* Be2Ge2AsP3 [C2, No. 5]: DFT-r2SCAN total magnetic moment per atom 0.0 Bohr magnetons per atom
* TiV2O4 [Cmmm]: r²SCAN+U compression modulus 127 GPa
* Ga2Te2S [Imm2, No. 44]: AFQMC on the volume (against r²SCAN+rVV10) ΔV/V (AFQMC − DFT) -0.9 %
* Ba3P2Se4O4 [P-1, No. 2]: DFT-HSE06 calculated lowest direct bandgap 2.34 eV
* (021)-oriented PdY3 surface [Pnma, No. 62]: DFT-r2SCAN work function Φ 3.2 eV
* Zr23S32 [P1, No. 1]: DFT-r2SCAN volume per atom 20 Å3/atom
* SrCaO4 [C2, No. 5]: the RPA on formation and cohesion (on r²SCAN's orbitals) energy of formation from the elements within the RPA -2.17 eV/atom, E_coh (RPA) 4.32 eV/atom
* SnCuLa3Se7 [P63, No. 173]: an optimally tuned hybrid (PBE-based) tuned amount of Fock exchange in the short range 29.7 %, Wannier function spread (tuning orbital) 2.93 Å²